Computed values

Compound; Space group; Method; Result
Pd4ScLa2Si3; P-4m2; r²SCAN; "reflectance (450 nm) 43 %; reflectance (550 nm) 44 %; reflectance (633 nm) 47 %; reflectance (650 nm) 47 %"
CoRaO2Br; Cmcm; HSE; theoretical band gap 3.7 eV
Ca2Rh3IrGa4; P-4m2; r²SCAN; "permittivity at 633 nm (ε1) -8.3; permittivity at 633 nm (ε2) 20"
LiEuH3; Pm-3m; r²SCAN; "log moment slope with log volume 0.00; hydrostatic bulk modulus 48.6 GPa"
Mg2Au; Pnma; r²SCAN; "mean Bader basin volume (Mg) 6.8 Å³; mean Bader basin volume (Au) 43.4 Å³"
MoMn2; P63/mmc; r²SCAN; "electrons per atom (filled shells, Mo 4d) 5.4; band centre from the Fermi level (filled shells, Mo 4d) -2.28 eV; electrons per atom (filled shells, Mn 3d) 5.7; band centre from the Fermi level (filled shells, Mn 3d) -2.91 eV"
Tl3SbO7; Cmcm; HSE; theoretical band gap 0.3 eV
GaNi3Ca3; Cmcm; r²SCAN; "reflectance (450 nm) 52 %; reflectance (550 nm) 52 %; reflectance (633 nm) 56 %; reflectance (650 nm) 56 %"